First-principles data

Formula	Space group	System	Method	Remark	Result
hydroxylated α-cristobalite SiO2(101) (single silanols, 4.9 OH/nm²)	-	band of the O-H stretch of hydrogen-bonded OH bonded to Si (one mode per cell) at the reacting site after the step O-H* + MoOCl4 → O-MoOCl3* + HCl, in-plane cell area of 1.6 nm²	r2SCAN+rVV10	such values missed their lab check in r2SCAN+rVV10; the product may have lower forms; rough for a hydrogen-bonded group	Morse-corrected vibrational frequency 3460 cm^-1
H/Si(001)-(2×1) (fully covered apart from the reacting sites)	-	band of the Si-C stretch of CH3 bonded to Si (one mode per cell) at the reacting site after the step SiH3CH3(g) → SiH3* + CH3* (at the two atoms of one dimer (bare Si and bare Ge)), in-plane cell area of 2.4 nm²	r2SCAN+rVV10	the product may have lower forms	ν̃_harm 690 cm^-1; ω_harm (D in place of H) 643 cm^-1
a-In–Ga–Zn–O with cation ratio In:Ga:Zn = 1:4:1	-	O atom (bonded to 2 Ga and 1 Zn at 1.81 to 1.95 Å), pristine structure from quench run 8	LAK on r2SCAN geometries	such values missed their lab check; a learned potential made the glass	oxygen-17 quadrupolar coupling C_Q 3.61 MHz
F at the Σ9 (114)[1-10] symmetric tilt grain boundary in bcc W	-	segregant areal density 1.17 nm^-2	r²SCAN	this method missed its lab check	energy change on moving the solute from its most stable bulk W site to the most stable segregation site (negative if bound) -3.48 eV
3C-silicon carbide	#216	Sn dopant on a C site, defect charge +3, spin moment 3 μB, phonon-electron scattering not included	r2SCAN + T-matrix and Boltzmann transport	this method missed its lab check on dopants that give free carriers; the defect's scattering is probably a little low; leaves out scattering by the defect's spin or reorientation; may not be converged in the phonon mesh	defect density required to reduce the lattice thermal conductivity by 10% at 300 K 2.6e+18 cm^-3; defect density required to reduce the lattice thermal conductivity by 50% at 300 K 4.3e+19 cm^-3
Ru(0001)-(1×1)-H with H in all fcc hollows	-	C atom (in C9H24NO3Si, which has no bond to the surface; bonded to 2 H, O and C; 4.1 Å above the adsorbate-free surface's top heavy atom; one of 2 alike) of reacted (3-aminopropyl)triethoxysilane (turned into C9H24NO3Si (with H from the slab, with no bond to the surface)), surface coverage 0.63 nm⁻²	RPBE ΔSCF on r2SCAN+rVV10 geometries	not checked against measurements; other products may be lower; the hole is probably overscreened in this small cell	core-level C 1s binding-energy shift (relative to C bonded to 2 H, O and C in gaseous APTES, after adding the adsorbate-free surface's work function) 0.29 eV
interstitial carbon close to the interface of Al2O3 with the (0001) face of 4H-SiC	-	3.1 Å into the amorphous Al2O3 from interface 1, the Si face, (0001), of 4H-SiC against Al2O3, bonded to 1 Al + 2 O at charge +2, bonded to 4 Al at charge -4	HSE06	one site in one model; the defect moves or rebonds away from this site; its depth differs with its charge	total spin moment in charge state -3 1 Bohr magnetons; shortest bond length of the C atom, to Al, charge state -3 1.891 Å; IAO charge of the C atom, charge state -3 -0.98 e; Hirshfeld spin population of the most spin-polarized atom, C, charge state -3 0.63 Bohr magnetons
copper	#225	(100) cleavage through a layer of substitutional Mg on Cu sites, Γ_Mg = 3.92 nm⁻² (1 per 4 primitive 2D cells), cell charge q = 0, cleaved between atomic planes spaced by 1.79 Å	r2SCAN+rVV10 on r2SCAN geometries	not checked against measurements	relaxed cleavage energy (sum over both faces) 3.56 J/m2
H interstitial in the interfacial region of HfO2 on In-terminated (001) InP	-	1.3 Å into the InP from interface 2, the lower cation-terminated (001) face of InP against HfO2, bonded to 1 O at charge +1, bonded to 1 Hf + 1 In at charge -1	HISS	one site in one model; its depth differs with its charge; the same calculation in HSE06 missed its lab check	U_eff (q = 0) -2.65 eV
lone Pb atom on free-standing graphene with a N–O alternately co-doped double vacancy (4 rim atoms substituted)	-	at the relaxed adatom position	r2SCAN+rVV10	this method missed its lab check	out-of-plane distance from the center plane of the sheet 1.47 Å
reaction Ir(EtCp)(CO)2* → Ir(cyclo[C(CHCH3)CHCHCHCH])(CO)2* + H* on Ir(111) precovered with 5.6 CO per nm²	-	in-plane cell area 1.61 nm²	harmonic transition-state theory on optB88-vdW//rev-vdW-DF2	the same calculation in rev-vdW-DF2 missed its lab check on clean surfaces' barriers; may be too fast, as any rise to the separated fragments isn't counted	log10 of the forward rate constant in s⁻¹ at 200 °C 5.6; log10 of the forward rate constant in s⁻¹ at 300 °C 6.8; log10 of the forward rate constant in s⁻¹ at 400 °C 7.6
SiF3–OSi(OSiH3)3 + H2O (aqueous Si–O cleavage assisted by H3PO4, SiO2 cluster model)	-	associative attack at 1 molar etchant, with 3 more water molecules included explicitly	LC-ωPBE-D3(BJ)/SMD//B3LYP-D4	this method missed its lab check; a structure keeps a stray imaginary mode	Gibbs energy of the third reaction intermediate (adduct) minus the summed Gibbs energies of the individual reactants at 25 °C 24.1 kJ/mol
amorphous ternary oxide containing indium and zinc in a mole ratio of 1 to 2	-	O atom (bonded to 4 Zn; 3.46 Å from the defect) at an O vacancy (charge 0; the missing O was bonded to 2 In and 2 Zn; nearest metals In at 1.7 Å, Zn at 2.1 Å, Zn at 2.4 Å, In at 2.6 Å and Zn at 3.2 Å)	r²SCAN	such values missed their lab check; a learned potential made the glass; it may ionize in a larger cell	oxygen-17 quadrupolar coupling C_Q -3.28 MHz; EFG asymmetry parameter η 0.80
amorphous ternary oxide containing indium and gallium in a mole ratio of 1 to 5	-	O atom (bonded to 3 Ga; 3.74 Å from the defect) at interstitial H (charge -1; as a hydroxyl; nearest metals Ga at 2.6 Å, Ga at 2.6 Å, Ga at 2.8 Å, Ga at 2.8 Å and In at 3.0 Å)	LAK on r2SCAN geometries	such values missed their lab check; a learned potential made the glass; the structure isn't a minimum in HSE06; metals trap two of the electrons, and in HSE06 such forms are almost never as stable as charge +1; includes a lasting rearrangement of the glass	oxygen-17 quadrupolar coupling C_Q 5.98 MHz
S-doped AlAs (F-43m, 6.25% of As sites substituted, 1.4×10²¹ cm⁻³)	-	neutral dopants arranged periodically, fixed undoped r2SCAN cell, without spin-orbit interaction	TASK on r2SCAN geometries	not checked against measurements	εF − εc for the undoped host with a jellium background at matched electron concentration 0.542 eV
initially clean Mo(110) surface with Cl at a coverage of 1.2 × 10¹⁴ cm⁻²	-	recoil ejection of MoCl from the surface, kick along the outward normal to the group MoCl as a whole with ligands that it shared with its neighbours, which has 10 Mo-Mo and 2 Cl-Mo bonds to the surface and whose Mo lies 1.92 Å below the highest atom, 0.84 nm² cell at 0 K	r²SCAN	-	mean length of its Mo-Mo bonds to the surface before the kick 2.88 Å; mean chlorine-molybdenum bond length to the surface before the kick 2.59 Å; intragroup Mo-Cl bond length before the kick 2.50 Å; sum of Bader charges over the group's atoms prior to recoil -0.48 e; pre-kick Bader charge of the kicked Mo 0.13 e; mean Bader charge on the bonded Mo neighbors before the kick 0.02 e
bare Co(0001) surface	-	surface Co atom (bonded to 9 Co, and to W of the adsorbate; 0.1 Å below the adsorbate-free surface's top heavy atom) beside intact adsorbed WCl5, surface coverage 1.19 nm⁻²	r2SCAN on r2SCAN+rVV10 geometries	-	net Bader charge of the cobalt atom in the ground state -0.09 e; Bader charge of Co with the core hole (hole charge included) -0.16 e; ground-state μ_spin(Co) 1.57 Bohr magnetons; μ_spin(Co) with the core hole 0.27 Bohr magnetons
otherwise hydrogen-covered germanium (110) face	-	those unreacted Ge-H bonds that were held in place (8 per cell) around the step H2S(g) → SH* + H* (at two bonded surface atoms (bare Ge and bare Ge)), in-plane cell area of 1.4 nm²	finite-field PBEsol	not checked against measurements; each bond is taken as a local mode	total IR int. of their str. modes (before step, out-of-plane E-field) 116 km/mol
HfZrO4	Pc	C on O's site next to W on Hf's site, polar orthorhombic phase, Hf and Zr in alternate (001) planes, charge -1, at a 3-fold site of O, C1 symmetry, local vibrational mode: the only one, mainly a stretch of W-C	HSE06 at r2SCAN's lattice	its lab check passed, but had no case like this	ν_harm 1062 cm^-1
gaseous Ru(vtms)(CO)3⁺	-	doublet, cation of: tricarbonyl(vinyltrimethylsilane)ruthenium	ωB97X-D3(BJ)	-	Hirshfeld partial charge on ruthenium 0.35 e; Hirshfeld charge on the vinyltrimethylsilane ligand 0.31 e; minimum Hirshfeld fragment charge of one carbonyl ligand 0.09 e; highest net charge on an individual carbonyl ligand from Hirshfeld population analysis 0.13 e; Hirshfeld spin population on the Ru atom 0.91; Hirshfeld spin population on the vinyltrimethylsilane ligand 0.07
zinc-blende ZnSe	#216	Re dopant on a Zn site	DD-RSH-CAM	-	lowest stable net charge 0.00 e
α-aluminum oxide	#167	C dopant on an Al site adjacent to a Ca dopant on an Al site, lowest-energy configuration for each charge state	DD-r2SCAN	the supercell may bias an open shell's anisotropy; not checked against measurements	minimum principal component of the elastic dipole tensor, charge state -1, Fermi level at the valence band maximum (positive for expansion) 10.5 eV; intermediate principal value of the elastic dipole tensor (positive = expansive) for charge state -1, Fermi level at the VBM 25.3 eV; maximum principal elastic dipole, charge -1, EF − E_VBM = 0 (positive for expansion) 39.6 eV
IGZO	#10	Hf dopant on an In site adjacent to a Ga vacancy, cations ordered, In site, first shell of 6 O with mean distance 2.19 Å, m_tot = 2 μB at q = 0 and 1 μB at q = -1	HISS	one charge is never the lowest (negative U); such values missed their lab check	lattice relaxation energy in charge state 0, starting from the relaxed structure of charge state -1 1.19 eV; Huang–Rhys factor for lattice relaxation after the charge-state change -1 → 0, evaluated in charge state 0 41; effective vibrational energy ħΩ of the charge 0 state along the 0/-1 configuration coordinate 25 meV; lattice relaxation energy in charge state -1, starting from the relaxed structure of charge state 0 1.43 eV; Huang–Rhys factor for lattice relaxation after the charge-state change 0 → -1, evaluated in charge state -1 44; effective vibrational energy ħΩ of the charge -1 state along the 0/-1 configuration coordinate 29 meV
bulk Y2O3	Ia-3	etch reaction 1/2 Y2O3(s) + 3 HCl(g) + CH3CN(g) → YCl3(CH3CN)(g) + 1.5 H2O(g)	RPBE//r2SCAN+rVV10	only r2SCAN+rVV10 has a lab check's verdict	ΔE_overall per atom removed -0.90 eV